Formula & System & Theory & Remark & Log10 of the equilibrium fractional coverage by the intact molecule, ignoring reactions (250 °C) \\
\hline
OH-terminated amorphous SiO$_2$ (4.1 OH nm⁻²) & TiBr4 adsorbed, supercell area 1.45 nm², p$_{gas}$ = 10 Pa & transition-state theory on optB88-vdW//r²SCAN+rVV10 & not checked against measurements; one patch of a glass that a learned potential made; the reference surface relaxed to a lower form; the slab has a lower form & -6.9 \\
amorphous Si$_3$N$_4$ with 4.3×10¹⁴ cm⁻² NH$_2$ and 4.3×10¹⁴ cm⁻² NH & (1,3-cyclohexadiene)(p-cymene)ruthenium adsorbed, supercell area 1.16 nm², p$_{gas}$ = 10 Pa & transition-state theory on ωB97M-V//r²SCAN+rVV10 & not checked against measurements; one patch of a glass that a learned potential made; the slab has a lower form & -4.0 \\
clean (0001) surface of ruthenium & bis(ethylcyclopentadienyl)ruthenium adsorbed on a full inhibitor layer of methanethiol (bound by MeSH → CH3S* + ½ H2; 6.3 per nm²), supercell area 1.57 nm², p$_{gas}$ = 10 Pa & transition-state theory on rev-vdW-DF2//r²SCAN+rVV10 & not checked against measurements; with estimated vibrations & -10.6 \\
clean (111) surface of copper & bis(cyclopentadienyl)ruthenium adsorbed on a full inhibitor layer of pyridine (bound by pyridine → C5H4N* + ½ H2; 4.7 per nm²), supercell area 1.48 nm², p$_{gas}$ = 10 Pa & transition-state theory on r²SCAN+rVV10 & not checked against measurements; with estimated vibrations & -7.4 \\
clean (110) surface of tungsten & tricarbonyl(trimethylenemethane)ruthenium adsorbed on a full inhibitor layer of butanethiol (bound by BuSH → C4H9* + S* + ½ H2; 2.7 per nm²), supercell area 1.48 nm², p$_{gas}$ = 10 Pa & transition-state theory on r²SCAN+rVV10 & not checked against measurements; with estimated vibrations & -8.7 \\